- a-SiO₂ with a Si-CH₃ coverage of 4.1 nm⁻², reaction MoOCl4 → MoOCl4* (with its Mo=O added across a bond of the surface's Si, which opens), surface cell area 1.45 nm², p = 10 Pa: transition-state theory on optB88-vdW//r2SCAN+rVV10 (remark: r2SCAN+rVV10 missed its lab check on sticking probabilities; an unconfirmed saddle; may include the release of crowding strain; one patch of a glass that a learned potential made; the slab may have a lower form; with estimated vibrations) Arrhenius activation energy of the reaction from the adsorbed state at 250 °C 1.43 eV, log10 of the first-order rate constant for reaction of the adsorbed species, in s⁻¹, at 250 °C -1.1, base-10 logarithm of the reverse rate coefficient in s⁻¹ at 250 °C 8.0, log10(forward TOF / s⁻¹) at 250 °C, without the back reaction -6.9